NiIr₅ (space group Cm) was studied in r2SCAN, where its Drude plasma frequency equals 4.32 eV, its Fermi-surface rms average of vF equals 2.97 ×10⁵ m/s, its bulk resistivity × electron mean free path equals 8.96 ×10⁻¹⁶ Ω m², its lowest plasma frequency ωp equals 3.17 eV, its plasma frequency along the direction where it is highest equals 5.87 eV and its figure of merit ρλ along the optimal transport axis equals 5.62 ×10⁻¹⁶ Ω m².

Th₂Au₃Ga (space group Pmm2) was studied in r2SCAN, where its gallium 4s occupation number per atom equals 1.2, its barycentre of the filled part of the Ga 4s band referenced to the Fermi energy equals -6.58 eV, its gallium 4p occupation number per atom equals 2.3 and its barycentre of the filled part of the Ga 4p band referenced to the Fermi energy equals -2.61 eV.

NbHTeS (space group R3m) was studied in r2SCAN+rVV10 shifted to the HSE06 gap, where its real part of the refractive index at 589 nm with the electric field perpendicular to c equals 4.25 and its refractive index at 589 nm for light polarized along c equals 3.64.

K₃Sc₂PaTe₆ (space group C2/m) was studied in r2SCAN+rVV10, where its zz component of the Sc electric-field-gradient tensor in its principal axis system equals -0.39 ×10²¹ V/m², its EFG asymmetry parameter η at the Sc site equals 0.22, its magnitude of e²qQ/h at the Sc site equals 2.07 MHz and its highest pure quadrupole resonance frequency of scandium equals 0.440 MHz.

Within r2SCAN, FeCoSn4 (space group I422) is found to have a maximum spin moment within an atomic sphere of 2.53 Bohr magnetons.

C₂₇H₂₄FeN₂ (space group P1) was studied in r2SCAN+rVV10, where its zz component of the Fe electric-field-gradient tensor in its principal axis system equals 11.5 ×10²¹ V/m² and its EFG asymmetry parameter η at the Fe site equals 0.02.

OsSe₂Br₁₂ (space group C2/m) was studied in r2SCAN+rVV10, where its C44 equals 7.3 GPa, its C55 equals 8.1 GPa, its C66 equals 3.0 GPa, its C15 equals 4.4 GPa, its C25 equals -1.4 GPa and its C35 equals -4.1 GPa.

Within r2SCAN+U, Ba₂CuMn₂F₁₄ (space group C2/c) is found to have a magnetic moment of 0.3 Bohr magnetons per atom.